Calculated properties

[r2SCAN+rVV10] Cs3Sb [P63/mmc]: in-plane (ab) hole effective mass = 1.9 m0, hole mass parallel to the c-axis = 2.3 m0
[r2SCAN meta-GGA] Be1 F6 Na2 Rb1 [C2/c]: hole effective mass at 6° from [101] = 33 m0
[r2SCAN meta-GGA] Al2 Ga1 In1 S6 [C2/c]: hole effective mass at 26° from [101] = 1.1 m0, mh* (∥ b) = 2.3 m0, hole effective mass at 13° from [10−1] = 7.0 m0
[r2SCAN meta-GGA] orthorhombic perovskite silver niobate [Pbcm]: hole mass parallel to the c-axis = 5.0 m0, mh* (∥ b) = 8.2 m0, a-axis hole mass mh,a = 9.3 m0